Computed values

1. ordered AgPTe₂.₅S₀.₅ (space group No. 5): DFT (PBE) (remark: doubtful: the cell and its end members may not have kept one structure) energy of mixing from AgPS3 and AgPTe3 in the C2/m structure -2.373 meV/atom